Sr2PdGa10 intermetallic in I4/mmm, (101) facet, 4.3 Å slab
functional: HSE06
remark: doubtful: it includes the strain energy of another functional's geometry
E_surf: 0.9 J m-2

MgZrSe2 (magnesium zirconium selenide) in P6_3/mmc, (10-10) facet, 9.6 Å slab
functional: r2SCAN+D3(BJ)+SOC
remark: doubtful: it includes the strain energy of another functional's geometry
E_surf: 1.3 J m-2

V2Ru in Cmcm, (001) surface, 10.5 Å film
functional: MS1
remark: doubtful: it includes the strain energy of another functional's geometry
E_surf: 3.1 J m-2

Sc4Pt2Ag intermetallic in R-3m, (10-11) facet, 11.8 Å slab
functional: PBEsol
E_surf: 1.5 J m-2

Ti2PdSi2 (titanium palladium silicide) in P4/mbm, (100) facet, 12.4 Å slab
functional: r2SCAN+SOC
remark: doubtful: it includes the strain energy of another functional's geometry
E_surf: 2.2 J m-2

Au2CuZn4 intermetallic in R-3m, (0001) facet, 13.6 Å slab
functional: BLYP
remark: doubtful: it includes the strain energy of another functional's geometry
E_surf: 0.5 J m-2

ZrMoN2 in P31m, (10-10) surface, 10.6 Å film
functional: HISS
remark: doubtful: it includes the strain energy of another functional's geometry
E_surf: 3.3 J m-2

LaRuCo2 intermetallic in R3m, (11-20) facet, 8.3 Å slab
functional: AM05
remark: doubtful: it includes the strain energy of another functional's geometry
E_surf: 2.0 J m-2

Pb6 Se5 Te1 in C2/m, (010) facet, 19.6 Å slab
functional: GAM
remark: doubtful: it includes the strain energy of another functional's geometry
E_surf: 0.2 J m-2

Al2 As1 B1 P2 in I-4m2, (100) facet, 3.6 Å slab
functional: HSE06
remark: doubtful: it includes the strain energy of another functional's geometry
E_surf: 0.6 J m-2

FeCo5Ga6 in Immm, (001) surface, 6.0 Å film
functional: HSE06
remark: doubtful: it includes the strain energy of another functional's geometry
E_surf: 0.4 J m-2

AuCu3-type YPd3, (111) facet, 9.4 Å slab
functional: MS1
remark: doubtful: it includes the strain energy of another functional's geometry
E_surf: 1.5 J m-2